Calculated properties

Compound & Symmetry & Case & Method & Remark & Result \\
\hline
TaF₅(C₂H₄) → TaF₄(C₂H₄) + F (gas phase) & - & - & ωB97M-V//ωB97X-D3(BJ) & not checked against measurements & bond dissociation energy at 0 K 5.72 eV \\
SiMe3(OH) adsorbed on bare Si(100), with buckled dimers (p(2×2)) & - & molecular adsorbate, areal density 0.85 nm⁻² & r2SCAN+rVV10 & this method missed its lab check; at best metastable, as a reacted form is lower in r2SCAN+rVV10 & adsorption energy (negative if bound) -1.37 eV \\
clean (0001) surface of ruthenium & - & C atom (bonded to 3 H and N; one of 8 alike) of intact adsorbed Zr(NMe2)4, at a coverage of 0.99/nm² & RPBE ΔSCF on r2SCAN+rVV10 geometries & not checked against measurements & core-level C 1s binding-energy shift (relative to C bonded to 3 H and N in gaseous Zr(NMe2)4, after adding the adsorbate-free surface's work function) -0.60 eV \\
the asymmetric 24.7° tilt grain boundary about [110], (-6 6 5)/(-7 7 1) in CsCl-type NiAl & - & - & r²SCAN & a lower structure may exist & radius of the largest interstitial hole, to the nearest nucleus 2.07 Å \\
N on the O sublattice at the 180° domain boundary on (010) in polar orthorhombic Hf₀.₅Zr₀.₅O₂ (Pca2_1, No. 29) & - & no sign change of the tetragonal order parameter at the wall, polar sheets in register, layer-by-layer cation order along c, charge -1 defect at (x, y, z) = (0.25, 0.25, 0.25) of the nonpolar parent cell, 4-fold O site, one every 53 Å² of wall, O remains in its metal tetrahedron during wall migration & r2SCAN on r2SCAN+rVV10 geometries & not checked against measurements & barrier for the same area of wall without the defect 0.158 eV \\
acid hydrolysis of the B-O bond in B(OH)₂-OSi(OH)₃ (a borosilicate glass cluster model) with H₃O⁺ in aqueous solution & - & 1 further explicit water, etchant at 1 mol/L, associative path & ωB97M-V/C-PCM//B3LYP-D4 & this method missed its lab check; with so few waters the separated reactants lie too high, so the etchant seems too reactive & Gibbs energy of the reactant complex relative to the separated reactants (25 °C) 22.5 kJ/mol; Gibbs energy of the first transition state relative to the separated reactants (B-O forms, 25 °C) 50.7 kJ/mol; Gibbs energy of the first intermediate relative to the separated reactants (adduct, 25 °C) 41.4 kJ/mol; Gibbs energy of the second intermediate relative to the separated reactants (adduct, 25 °C) 66.3 kJ/mol; Gibbs energy of the third transition state relative to the separated reactants (B-O breaks and H transfer, 25 °C) 69.2 kJ/mol; Gibbs energy of the product complex relative to the separated reactants (25 °C) 31.4 kJ/mol \\
interstitial H in non-crystalline In₂O₃ & - & N = 180 atoms, sample 4, EF − E_CBM = 0, with respect to ½H₂ & DD-PBE0 & a learned potential made the glass; not checked against measurements; includes a lasting rearrangement of the glass & formation energy at the most stable site (charge -1, as a hydroxyl beside two trapped electrons) -0.26 eV \\
amorphous InGaZnO₄ & - & O atom (bonded to 1 In and 2 Ga; 3.70 Å from the defect) at an O vacancy (charge +2; the missing O was bonded to 3 In and 1 Zn; nearest metals In at 2.2 Å, Zn at 2.3 Å, In at 2.4 Å, In at 2.6 Å and Ga at 3.1 Å) & HSE06 on r2SCAN geometries & such values missed their lab check; a learned potential made the glass & quadrupole coupling C_Q of ¹⁷O 5.90 MHz \\
dried amorphous SiO₂ surface exposing strained Si sites (free OH density 1.4 nm⁻²) & - & reaction O-H* + PH3 → O-PH2* + H2, A = 1.45 nm², P = 10 Pa & transition-state theory on HSE06-D3(BJ)//r2SCAN+rVV10 & r2SCAN+rVV10 missed its lab check on sticking probabilities; one patch of a glass that a learned potential made; other bonds change too; the slab has a lower form; with estimated vibrations & log10 of the rate constant of the reaction from the adsorbed state in s⁻¹ (250 °C) -20.0 \\
*CH₂CH(O)CHCH + *O → *CH₂CH(O)CHC + *OH on Ir(111) & - & - & rev-vdW-DF2 & not checked against measurements & reaction energy (each species adsorbed separately) -0.13 eV \\
initially unpassivated copper (110) surface with fluorine adsorbed to an areal density of 1.4 atoms/nm² & - & lateral cell area of 0.72 nm² & r2SCAN+rVV10 & - & mean Bader charge before the modification (surface Cu bonded to 1 F of the added atoms) 0.00 e; mean Bader charge after the modification (surface Cu bonded to 1 F of the added atoms) 0.28 e; mean length of the intact back bonds to Cu before the modification (surface Cu bonded to 1 F of the added atoms) 2.474 Å; mean length of the intact back bonds to Cu after the modification (surface Cu bonded to 1 F of the added atoms) 2.519 Å \\
amorphous Ga₂O₃ & - & Ga atom (neighbours O at 1.81, 1.86, 1.86 and 1.86 Å; nearest metal Ga at 2.78 Å; 4.67 Å from the defect) at an O vacancy (charge +1; the missing O was bonded to 3 Ga; nearest metals Ga at 1.7 Å, Ga at 2.5 Å, Ga at 2.6 Å, Ga at 3.6 Å and Ga at 3.6 Å) & LAK on r2SCAN geometries & not checked against measurements; a learned potential made the glass; the isotropic part lacks core polarization; this form is never the stable one in HSE06 & isotropic ⁶⁹Ga hyperfine coupling 46.9 MHz; principal ⁶⁹Ga hyperfine value (smallest in size) 44.5 MHz; principal ⁶⁹Ga hyperfine value (middle in size) 44.6 MHz; principal ⁶⁹Ga hyperfine value (largest in size) 51.6 MHz \\
wurtzite-type Al₀.₆₇Sc₀.₃₃N with gallium substituted on 8.33% of the cation sites & - & (0001) layer under equibiaxial strain of +2%, one Al₂₈Sc₁₆Ga₄N₄₈ special quasi-random cell, domain-wall-free polarity inversion through the h-BN-like layered structure & PBEsol & not checked against measurements & switching barrier 96.3 meV per formula unit; energy of the reversed state relative to the start, with the dopants left in place 2.8 meV per formula unit \\
4H-SiC & P6₃mc, #186 & B–C defect pair (B_Si–Cᵢ), 4H polytype, charge 0, spin 1/2, on the hexagonal site of Si, about Cs symmetry, nucleus: C with 1 B at 1.58 Å and 3 Si at 1.86 to 1.95 Å, 2.49 Å from the atom with the most spin, mean of 2 alike & DD-PBE0 on HSE06 geometries & - & isotropic ¹³C hyperfine coupling a 47.2 MHz; axial ¹³C hyperfine coupling b (A∥ = a + 2b) 3.29 MHz; net spin on the atom (in its Voronoi cell) 0.035 electrons \\
AlN(10-10), with one NH2 on each top Al and one H on each top N, after replacing 2.2 NH2 per nm² by Cl & - & reaction NH2(surface) + 1/2 Cl2(g) → Cl(surface) + 1/2 N2(g) + H2(g), lateral cell area of 0.93 nm² & rev-vdW-DF2//r2SCAN+rVV10 & not checked against measurements & mean reaction energy (from zero up to this coverage) -1.00 eV \\
LuNiBC & P4/nmm & - & r²SCAN & - & lattice constant a 3.477 Å; lattice constant c 7.510 Å \\
Cu₂O(100) with 5.6 bridging OH/nm² (model of native copper oxide) & - & reaction Mo(MeCp)(CO)2(NO) → Mo(MeCp)(CO)(NO)* + CO (Mo(MeCp)(CO)2(NO) = dicarbonyl(methylcyclopentadienyl)(nitrosyl)molybdenum), lateral cell area: 1.43 nm² & r2SCAN+rVV10 & - & length of the new Mo-O bond in the product 2.13 Å \\
TaSi2 & P6222 & Mn on Ta's site & r²SCAN & not checked against measurements & solution energy (against bulk Mn and bulk Ta) 1.54 eV \\
bare Mo(110) & - & reaction TiCl2* → TiCl* + Cl* (further dissociation; following TiCl4 → TiCl3* + Cl* and then TiCl3* → TiCl2* + Cl*; the grafted Ti is bonded to four Mo of the surface), 1.12 nm² cell & r2SCAN+rVV10 & - & zero-point correction to the activation barrier (from the start of the path) -0.01 eV \\
GaN & - & P–vacancy defect pair (P_N–Vac_N), charge 0, spin 1/2, about Cs symmetry, nucleus: N with 4 Ga at 1.93 to 1.97 Å, 4.69 Å from the atom with the most spin & HSE06 & - & isotropic ¹⁴N hyperfine coupling a 29.8 MHz; axial ¹⁴N hyperfine coupling b (A∥ = a + 2b) 3.67 MHz; quadrupole coupling eQVzz/h of ¹⁴N -0.15 MHz; field-gradient asymmetry η 0.40; net spin on the atom (in its Voronoi cell) 0.078 electrons; net s spin on the atom (in its PAW sphere) 0.010 electrons \\
amorphous In-Ga oxide (In:Ga = 3:1) & - & O atom (bonded to 3 In and 1 Ga; 3.67 Å from the defect) at interstitial H (charge -1; as a hydroxyl; nearest metals In at 2.6 Å, In at 2.7 Å, In at 2.8 Å, In at 2.9 Å and In at 3.1 Å) & LAK on r2SCAN geometries & such values missed their lab check; a learned potential made the glass; it may ionize in a larger cell; metals trap two of the electrons, and in HSE06 such forms are almost never as stable as charge +1 & quadrupole coupling C_Q of ¹⁷O 3.29 MHz \\
Sc₅Pt₉Si₇ & P6̄, #174 & r2SCAN-optimized geometry & PBEsol & - & ballistic conductance per area (across the (0001) plane) 0.140 ×10¹⁵ S/m²; ballistic conductance per area (across the (10-10) plane) 0.0852 ×10¹⁵ S/m²; ballistic conductance per area (across the (11-20) plane) 0.0860 ×10¹⁵ S/m²; ballistic conductance per area (across the (10-11) plane) 0.133 ×10¹⁵ S/m² \\
aqueous conversion of [Ti(C5H7O2)(OH)3(H2O)] (distorted octahedral, singlet, ligand bound by 2 carbonyl O) to [Ti(C5H7O2)(OH)3] (trigonal bipyramidal, singlet, ligand bound by 2 carbonyl O) & - & balanced by liquid water; ligand, in any protonation state: acetylacetonate & r2SCAN-D4/SMD//B3LYP-D4 with no outer waters & not checked against measurements & standard Gibbs energy change at 25 °C 5.4 kJ/mol \\
gaseous Mg(EtCp)2⁺ & - & doublet, cation of: bis(ethylcyclopentadienyl)magnesium & ωB97X-D3(BJ) & - & Hirshfeld charge on the Mg atom 0.52 e; least positive Hirshfeld charge on one ethylcyclopentadienyl ligand -0.04 e; most positive Hirshfeld charge on one ethylcyclopentadienyl ligand 0.52 e; Hirshfeld spin population on the Mg atom 0.03; lowest Hirshfeld spin population on one ethylcyclopentadienyl ligand 0.07; highest Hirshfeld spin population on one ethylcyclopentadienyl ligand 0.89 \\